DFT results

* CrTi2Te4, (110) film, about 7 Å thick (on the ordered crystal's own axes), with Se for the outermost Te: DFT (PBEsol) density of states N(E) averaged over approximately EF ± 0.2 eV 0.598 states/eV per atom, spin polarization around the Fermi energy -6.99 %, maximum local spin moment 3.291 μ_B
* Ga3Al3PAs5 (space group P1), Si at the As position (site 2 of 5), on 1 of 10 sublattice sites: DFT-LDA (remark: doubtful: it includes the strain energy of another functional's geometry) substitution energy 1.9 eV
* CoAl5(10-10) surface (space group P-3m1), d_slab = 7.3 Å: r2SCAN meta-GGA surface energy 1.2 J/m2
* Fe2Co5Ge(100) surface (space group Pbam), d_slab = 4.9 Å: PBEsol+DMFT calculated bandgap energy 0.0 eV
* HfSn2S2Te3Se (space group P1): r2SCAN+D3(BJ) (remark: doubtful: it relaxed to a cell whose proportions differ from the given one's by over 8%) compression modulus 24 GPa
* PbSnS2(010) surface (space group C2/m), d_slab = 16.4 Å: r2SCAN+SOC (remark: doubtful: the cells may differ in a second way, such as a distortion that only some of them made, so their differences needn't come from the stated change) electron affinity (EA) 3.8 eV
* TiWB2 (space group Amm2), (110) surface, 6.6 Å film: WC density of states N(E) averaged over approximately EF ± 0.2 eV 0.432 states/eV per atom
* Ba2SrTi3O9 (space group Cmm2), neutral Ba vacancy, 30-atom simulation cell: r2SCAN meta-GGA average nearest-neighbor outward relaxation at the defect site 0.044 Å, greatest distance moved by any host atom 0.110 Å